Simulation summary

Hf2ZrNb (space group #123) by DFT (r2SCAN) -> interband ε2 (3 eV) 11, interband ε2 (5 eV) 12
Y3Ag4In2 (space group #12) by DFT (r2SCAN) -> interband ε2 (3 eV) 7.3, interband ε2 (5 eV) 7.5
Fe5NiRh2 (space group #139) by DFT (r2SCAN) -> interband ε2 (0.5 eV) 54, interband ε2 (0.75 eV) 36, interband ε2 (1 eV) 41, interband ε2 (1.25 eV) 36, interband ε2 (1.5 eV) 27, interband ε2 (2 eV) 21
Ba4CaInAl5 (space group #187) by DFT (r2SCAN) -> interband ε2 (3 eV) 14, interband ε2 (5 eV) 4.1
SrNiRuB2 (space group #119) by DFT (r2SCAN) -> interband ε2 (3 eV) 9.3, interband ε2 (5 eV) 5.1
PdPt4Sb2 (space group #123) by DFT (r2SCAN) -> interband ε2 (0.5 eV) 52, interband ε2 (0.75 eV) 44, interband ε2 (1 eV) 30, interband ε2 (1.25 eV) 22, interband ε2 (1.5 eV) 23, interband ε2 (2 eV) 28
Ba3PtIn3Sn2 (space group #189) by DFT (r2SCAN) -> interband ε2 (0.5 eV) 21, interband ε2 (0.75 eV) 34, interband ε2 (1 eV) 32, interband ε2 (1.25 eV) 29, interband ε2 (1.5 eV) 28, interband ε2 (2 eV) 18
Ba2NiPd (space group #160) by r2SCAN+rVV10 -> interband ε2 (0.5 eV) 32, interband ε2 (0.75 eV) 21, interband ε2 (1 eV) 17, interband ε2 (1.25 eV) 16, interband ε2 (1.5 eV) 14, interband ε2 (2 eV) 13
Pd3Cd (space group #139) by DFT (r2SCAN) -> interband ε2 (0.5 eV) 50, interband ε2 (0.75 eV) 36, interband ε2 (1 eV) 30, interband ε2 (1.25 eV) 28, interband ε2 (1.5 eV) 25, interband ε2 (2 eV) 19
Ta3Mo (space group #65) by DFT (r2SCAN) -> interband ε2 (0.5 eV) 80, interband ε2 (0.75 eV) 43, interband ε2 (1 eV) 23, interband ε2 (1.25 eV) 15, interband ε2 (1.5 eV) 14, interband ε2 (2 eV) 15
FeCoAl2 (space group #123) by DFT (r2SCAN) -> interband ε2 (3 eV) 10, interband ε2 (5 eV) 8.5
Ca2Pd3PtGe4 (space group P-4m2) by DFT (r2SCAN) -> interband ε2 (3 eV) 4.6, interband ε2 (5 eV) 7.3
Cs3Sn2I9 (space group #164) by r2SCAN+rVV10 -> interband ε2 (3 eV) 1.6, interband ε2 (5 eV) 3.5
PtAuGa (space group #44) by DFT (r2SCAN) -> interband ε2 (0.5 eV) 76, interband ε2 (0.75 eV) 54, interband ε2 (1 eV) 42, interband ε2 (1.25 eV) 29, interband ε2 (1.5 eV) 21, interband ε2 (2 eV) 18
HfTa4Nb2 (space group #40) by DFT (r2SCAN) -> interband ε2 (3 eV) 18, interband ε2 (5 eV) 12
Sc2GaS4 (space group #227) by DFT (r2SCAN) -> interband ε2 (3 eV) 1.6, interband ε2 (5 eV) 6.9